First-principles data

crystal, space group, theory, bulk modulus B0 [GPa]
Cd3Hg2Se2Te3, R3m, Stillinger-Weber (force field), 46